Simulation summary

## Ca3Ni6As5 (#59)
r2SCAN results
formation energy: -0.72 eV per atom

## SrCI (#12)
HSE06 results
calculated band gap: 3.72 eV